Crystal	Case	Theory	Largest F-W-F angle [degrees]
gaseous W(CF3)F5⁻	doublet, anion of: pentafluoro(trifluoromethyl)tungsten	ωB97X-D3(BJ)	177
gaseous WEtF5⁻	doublet, anion of: ethylpentafluorotungsten	ωB97X-D3(BJ)	177